{"compound": "the reaction HCOOH* → COOH* + H* on Ru(0001) precovered with 4.9 C2H5 per nm²", "system": "1.02 nm² cell", "method": "optB88-vdW//rev-vdW-DF2", "remark": "the same calculation in rev-vdW-DF2 missed its lab check on clean surfaces' barriers; the layer has a lower arrangement that the search missed; the search may have missed a lower arrangement of the layer; the barrier may be far too high, as the top wasn't joined to the reactant; no saddle, as the path falls straight to the products", "ΔE_max of the proposed path vs. adsorbed reactant [eV]": 0.34, "peak energy of the proposed pathway relative to the adsorbed products at infinite separation [eV]": 1.05}
{"compound": "Al(CH3CH(CH2)CH3)F* → Al(CH3CH(CH2)CH3)* + F* on Al-terminated NiAl(100)", "method": "harmonic transition-state theory on r²SCAN+rVV10//rev-vdW-DF2", "remark": "the same calculation in rev-vdW-DF2 missed its lab check on barriers", "log10 of the rate constant of the forward reaction in s⁻¹ at 200 °C": 7.3, "log10 of the rate constant of the forward reaction in s⁻¹ at 300 °C": 8.3, "log10 of the rate constant of the forward reaction in s⁻¹ at 400 °C": 8.9, "base-10 logarithm of the per-site reverse rate constant in s⁻¹ at 300 °C and unit coverages": 4.9}
{"compound": "bare (010) face of beta-Ga2O3", "system": "Cl atom (in Cl3Ti; bonded to Ti, and to Ga of the surface; one of 2 alike) of the adsorbed product of the step TiCl4 → TiCl3* + Cl*, surface concentration Γ = 0.73 nm⁻²", "method": "PBEsol ΔSCF on r²SCAN+rVV10 geometries", "remark": "its lab check passed, but had no case like this; the surface is metastable, as it has a lower form; the product may have lower forms", "E_B(Cl 2p3/2) (adsorbate-free surface E_vac = 0, calibrated to one experimental line) [eV]": 205.14}
{"compound": "cubic Sc2O3", "system": "N-vacancy pair (NO–VSc), global-minimum configuration found for each charge state", "method": "r²SCAN", "remark": "its two charges lie on unlike sites or axes; not checked against measurements", "(4+/2+) level relative to the valence band maximum [eV]": 0.24, "dε(+4/+2)/dP, referenced to the VBM [meV/GPa]": -23, "pressure dependence of the (+4/+2) level depth below E_C, d(E_C − E_T)/dP [meV/GPa]": 31}
{"compound": "MgZnSe2", "space_group": "P-4m2, no. 115", "system": "As incorporated on the Mg sublattice (AsMg), chemically ordered alloy", "method": "DD-RSH-CAM", "highest thermodynamically stable charge state [e]": 3, "lowest stable charge state [e]": -1}
{"compound": "HF2⁻-induced Si–Si cleavage of SiF3-SiH2OH in water (cluster model for Si)", "system": "associative pathway, 3 additional explicit waters, etchant concentration 1 mol/L", "method": "r²SCAN-D4/SMD//B3LYP-D4", "remark": "this method missed its lab check", "relative Gibbs energy of IM3 at 25 °C (bond broken, new group bound to the center, separated reactants = 0) [kJ/mol]": 16.2, "G(TS4) − G(separated reactants) for Si–O bond formation at 25 °C [kJ/mol]": 28.4, "free energy of the fourth intermediate referenced to the isolated reactants, bond broken with a new group on the centre, T = 25 °C [kJ/mol]": 2.4, "Gibbs free energy of the fifth transition state (3 H transfers) relative to the separated reactants at 25 °C [kJ/mol]": 2.0, "free energy of the product complex with respect to the isolated reactants at 25 °C [kJ/mol]": -176.6}
{"compound": "H elimination from adsorbed SiH3Cl to adsorbed SiH2Cl on Si-terminated IrSi(011) (lattice axes b < a < c) carrying 19.1 Ir/nm²", "system": "1.57 nm² surface supercell", "method": "RPBE//rev-vdW-DF2", "remark": "it may split as it lands; the saddle is mainly another motion than the bond's breaking", "E_TS − E_IS, with the adsorbed reactant as initial state [eV]": 0.20}
{"compound": "β-phase Si3N4 (10-10) surface with areal densities of 4.5 NH2/nm² and 4.5 NH/nm²", "system": "gain peak (mostly the scissor of NH2 bonded to Hf and Si) in the infrared difference spectrum (after less before, reacting groups only, field normal to the surface, 20 cm-1 line width) of the step N-H* + HfCl4 → N-HfCl3* + HCl, 1.3 nm² supercell", "method": "r²SCAN+rVV10", "remark": "not checked against measurements; the product may have lower forms", "IR intensity gained per cell (single-line equivalent at equal height) [km/mol]": 17}
{"compound": "In-Ga-O in the amorphous phase (In:Ga at. ratio 2:1)", "system": "O atom (of a hydroxyl; neighbours In at 2.13 Å (which has 5 O), In at 2.14 Å (6 O); H at 0.977 Å; 0.98 Å from the defect) at interstitial H (charge +1; as a hydroxyl; nearest metals In at 2.6 Å, In at 2.8 Å, In at 2.8 Å, Ga at 3.3 Å and In at 3.6 Å)", "method": "HSE06 ΔSCF on r²SCAN geometries", "remark": "a learned potential made the glass; without the cell's charged background, about 0.2 eV higher per unit of positive charge", "O 1s core-level binding energy shift relative to the O average in the defect-free film [eV]": 1.17}
{"compound": "amorphous InGaZnO4 of low density (4.75 g/cm³)", "system": "O atom (of a hydroxyl; neighbours In at 2.24 Å (which has 6 O), In at 2.25 Å (6 O), In at 2.25 Å (5 O); H at 0.977 Å; 0.98 Å from the defect) at interstitial H (charge +1; as a hydroxyl; nearest metals In at 2.8 Å, In at 2.8 Å, Ga at 2.8 Å, In at 2.9 Å and Ga at 2.9 Å), 1 eV broadening, energy scale calibrated to ZnO's measured peak", "method": "r²SCAN with a full core hole", "remark": "such values missed their lab check; a learned potential made the glass", "leading-edge position of the O K-edge XAS at σ_abs = 0.25 Mb [eV]": 533.49, "intensity-weighted mean energy of the O K-edge absorption (528–548 eV) [eV]": 539.05, "O K-edge NEXAFS peak position (1st of 2) [eV]": 536.0, "energy of the 2nd of 2 maxima in the oxygen K-edge X-ray absorption spectrum [eV]": 538.7}
{"compound": "model 2 of an amorphous SiO2 film on amorphous InGaZnO4", "system": "O atom (bonded to 2 Si at 1.63 to 1.64 Å with an angle of 126°; 2.7 Å from the defect's centre; 1.1 Å into the amorphous SiO2 from the interface) at an O vacancy with added N (charge -1; 1.7 Å into the amorphous SiO2 from the interface) in a stack", "method": "HSE", "remark": "one small model of the interface", "ground-state O partial charge from intrinsic atomic orbitals [e]": -0.94}
{"compound": "GaN(0001) at an Cl coverage of 3/4 relative to the outermost Ga atoms", "system": "one impact of a neutral 25 eV Ar atom, incidence angle 0° from the normal, aiming point displaced 0.1 Å from the centre of the widest gap between the outermost atoms, closest approach of the incident line 0.89 Å to Ga 0.1 Å down and 0.96 Å to N 0.7 Å down from the top, substrate temperature 0 K, depths taken below the uppermost host atom, with negative values above it", "method": "r²SCAN molecular dynamics", "remark": "one trajectory, not a mean", "substrate kinetic energy E_k at 40.8 fs [eV]": 5.55, "substrate kinetic energy E_k at 42.7 fs [eV]": 7.21, "substrate kinetic energy E_k at 77.6 fs [eV]": 8.79, "substrate kinetic energy E_k at 116.9 fs [eV]": 6.03, "substrate kinetic energy E_k at 155.8 fs [eV]": 8.55, "substrate kinetic energy E_k at 195.1 fs [eV]": 11.40}
{"compound": "Mo", "space_group": "Im-3m, no. 229", "system": "Cl-F complex (substitutional Cl and off-center substitutional F on two Mo sites), cell with 108 lattice sites, actual separation 2.53 Å, nominal site separation 3.15 Å, no bridging host atom, F 4-fold coordinated to Mo", "method": "RPBE on rescaled r²SCAN geometries", "remark": "the same calculation in r2SCAN missed its lab check on indium's pairs in Cu and Ag; may include binding to the vacancy beside F; the interaction reaches far, so further shells and periodic images may matter", "binding energy of the complex (positive if association is favoured) [eV]": 1.020}
{"compound": "uncovered monoclinic ZrO2 (001)", "system": "etch step *OH + *OH → *O + H2O(g) (H2O forming from OH and a neighbouring OH; once the site has reacted with 2 HBr), surface unit cell of 1.07 nm²", "method": "RPBE//r²SCAN+rVV10", "remark": "not checked against measurements; the initial surface may have a lower form; the product is barely a minimum; the surface is metastable, as it has a lower form", "ΔE to the adsorbed final state, prior to desorption [eV]": 0.01}
{"compound": "the reaction Si3H8* → SiH3SiH2SiH2* + H* on Si-terminated tetragonal MoSi2(112) precovered with 4.0 PF3 per nm²", "system": "1.24 nm² cell", "method": "harmonic transition-state theory on RPBE//rev-vdW-DF2", "remark": "the layer has a lower arrangement that the search missed; the surface itself rearranges; counts from the reactant's rearranged layer; the top may be too high, as its layer is in a higher form than the reactant's; the search may have missed a lower arrangement of the layer", "log₁₀ of the reaction probability per gas-surface collision at 300 °C, without blocking by the layer": -11.6}
{"compound": "interstitial hydrogen in amorphous indium zinc oxide (In:Zn = 1:3)", "system": "153-atom model no. 4, E_F = E_CBM, chemical potential from ½H2", "method": "HISS", "remark": "a learned potential made the glass; the activation energy is too high, to judge by measurements", "combined formation (lowest) and long-range migration energy, E_f + E_b, in the +1 charge state [eV]": 0.47}
{"compound": "clean (111)B surface of InAs with 2×2 reconstruction", "system": "reaction SiH4(g) → SiH3* + H* (dissociative adsorption) at two atoms of one trimer (bare As and bare As), surface cell area 1.92 nm²", "method": "ωB97M-V//r²SCAN+rVV10", "remark": "r2SCAN+rVV10 missed its lab check on barriers", "surface reaction barrier from the adsorbed reactant, E_act [eV]": 2.36, "TS energy vs. separated reactants [eV]": 1.99, "maximum uphill energy along the reaction pathway, from any state to any later one [eV]": 2.36}
{"compound": "anatase TiO2 supercell of 24 formula units with 2 Ti replaced by Ga and 1 O vacancy", "system": "lowest-energy configuration located, no residual stress, space group Pm, ideal anatase a ≤ b, single domain, 0 K, constant-strain (clamped) conditions", "method": "LDA", "remark": "the same calculation in r2SCAN+rVV10 missed its lab check", "average static dielectric constant": 37.6, "static ε_r (E ∥ a)": 40.9, "static dielectric constant along b": 47.6, "static k value in the c direction": 24.3}
{"compound": "Ti(N(CH3)2)2Cl adsorbed on Al-terminated Al3Ti(110) precovered with 8.6 C per nm²", "system": "1.4 nm² surface supercell", "method": "rev-vdW-DF2", "remark": "the surface itself rearranges; the layer rearranges into a higher form than its reference, and a lower one may exist; an adsorbed state may be short-lived; the layer has a lower arrangement that the search missed; may include a further rebuilding of the surface", "minimum Ti-Ti bond length between adsorbate and surface [angstrom]": 2.64, "closest Ti(ads)–Al(surf) contact [angstrom]": 2.75, "closest N(ads)–Al(surf) contact [angstrom]": 1.91, "closest Cl(ads)–Al(surf) contact [angstrom]": 2.33, "longest Ti-N bond length in the adsorbate [angstrom]": 2.19, "longest C-N bond length in the adsorbate [angstrom]": 1.48}
{"compound": "monoclinic HfO2", "space_group": "P21/c", "system": "In on Hf's site next to Y on Hf's site, charge -1, spin 1/2, about C1 symmetry, nucleus: O with 2 Hf at 2.14 to 2.18 Å, 1 In at 2.19 Å and 1 Y at 2.32 Å, 2.47 Å from the atom with the most spin", "method": "HSE", "remark": "this charge is never the stable one; the sign means little, as η is near 1", "electric quadrupole interaction constant eQV_zz/h of O-17 [MHz]": -1.81, "quadrupole asymmetry parameter": 0.92}
{"compound": "fluorinated anatase TiO2(101), with 5.2 terminal F and 5.2 bridging F per nm²", "system": "C atom (bonded to 3 H and O) of intact adsorbed MeOH, coverage 0.86 per nm²", "method": "PBEsol ΔSCF on r²SCAN+rVV10 geometries", "remark": "its lab check passed, but had no case like this", "E_B(C 1s) (adsorbate-free surface E_vac = 0, calibrated to one experimental line) [eV]": 292.78}
{"compound": "scission by aqueous OH⁻ of the Zr–N bond in a ZrF3-NHZr(OH)3 cluster modeling the oxidized surface of zirconium nitride", "system": "3 extra explicit H2O, [etchant] = 1 M, hydrolysis pathway", "method": "LC-ωPBE-D3(BJ)/SMD//B3LYP-D4", "remark": "this method missed its lab check; the metal has fewer neighbors than in many solids, so may react far more easily than its film; the metal may hold too few waters; ωB97M-V's barriers on metals are below measured ones; forms with a further bridge, which can be much lower, were left out", "ΔG‡ at 25 °C (maximum rise in G from the reactants or any prior minimum) [kJ/mol]": 84.7, "log10 of the reaction rate per bond in 1/s from the Eyring equation at 25 °C with 1 M etchant": -2.0}
{"compound": "Ge on Hf's site near the interface of monoclinic HfO2(001) on amorphous SiO2", "system": "depth 0.5 Å into m-HfO2 measured from interface 2, 7 O neighbours", "method": "r²SCAN", "remark": "one site in one model; includes a wider rearrangement of the stack; the same calculation in HSE06 missed its lab check", "U_eff = E(q+1) + E(q−1) − 2E(q) at q = 0 [eV]": 3.64}
{"compound": "GaF3(01-12) with an extra GaF3 formula unit", "system": "reaction Ga(PMe3)* + PMe3(g) → Ga(PMe3)2* at the added Ga atom (originally bonded to 6 F), surface unit cell of 2.01 nm²", "method": "RPBE//r²SCAN+rVV10", "remark": "not checked against measurements; a state may be metastable", "ΔE of ligand uptake [eV]": -0.60}